ordered Ge0.2Si0.8C (I-4m2, tetragonal), same cell size and shape as SnSi4C5 by HSE06 hybrid DFT -> computed lowest direct band-gap energy E_dir 2.520 eV
NaBSiS4 (I-4, tetragonal) by DFT (PBEsol) -> min. optical phonon freq. at Γ (imag. as negative) 92.06 cm^-1, mean clamped-ion dielectric constant 5.090, orientation-averaged phonon thermal conductivity at 300 K 2.301 W/mK, 300 K lattice thermal conductivity (LTC) transverse to the c axis 2.592 W/mK, lattice thermal conductivity in the c direction at 300 K 1.721 W/mK, directionally averaged lattice thermal conductivity at 300 K without isotope scattering 2.305 W/mK
CdGaAlSSe3 (P1, triclinic) by HSE06 hybrid DFT (remark: without LO-TO splitting) -> top zone-centre optical mode 418 cm^-1
CsCaH2F (P4/mmm, tetragonal) by PET-MAD-S 1.6+D3(BJ) (machine-learned potential) -> isotropic shear modulus μ (Hill approximation) 26.34 GPa, Young's modulus E in the Hill approximation 61.97 GPa, elastic stiffness coefficient c11 62.27 GPa, elastic stiffness coefficient c12 6.04 GPa, elastic stiffness coefficient c13 13.70 GPa, elastic stiffness coefficient c33 108.4 GPa
HRhS2 (Pmn21), +2% biaxial strain in the (010) plane by BEEF-vdW -> min. optical phonon freq. at Γ (imag. as negative) 79.40 cm^-1
K2InBr5 (C2, monoclinic) by CAM-B3LYP+SOC -> V/N 41.9 Å3/atom
cinnabar (HgS) (P3221), +1.6% biaxial strain in the (11-20) plane by PET-MAD-S 1.6+D3(BJ) (machine-learned potential) -> strain energy per atom 2.018 meV per atom, mean in-plane stress σ_∥ (positive = tensile) 0.801 GPa
ordered In0.25Ga0.75As (Pmm2, orthorhombic) by HISS -> computed band gap 1.43 eV [measured: In0.25Ga0.75As (alloy, F-43m): band gap 1.18 eV (film, strained on GaAs, optical measurement)]
Ga3P2As (P3m1, trigonal), -1.5% (0001) biaxial strain by GFN1-xTB (tight binding) -> strain energy per atom 4.761 meV per atom, mean in-plane stress σ_∥ (positive = tensile) -2.281 GPa
CaPdRuSi2 (I-4m2, tetragonal) by MACE-MPA-0 (machine-learned potential) -> V/N 17.1 Å3/atom
PbCd5Te2S4 (P1) by r2SCAN meta-GGA -> electron effective mass 0.25 m_0
Y3SnC (Pm-3m, cubic), same cell size and shape as Y3PbC by DFT (PBEsol) -> N(E) within ~0.2 eV of E_F 0.434 states/eV per atom